r2SCAN-D4//ωB97X-D3(BJ) predicts that the dissociation of SbO(OH)₂ into Sb(OH)₂ and O in the gas phase (remark: not checked against measurements) has a bond dissociation energy at 0 K of 3.42 eV.
r2SCAN-D4//ωB97X-D3(BJ) predicts that the dissociation of SiFBrI₂ into SiBrI₂ and F in the gas phase (remark: not checked against measurements) has a bond dissociation energy at 0 K of 6.06 eV.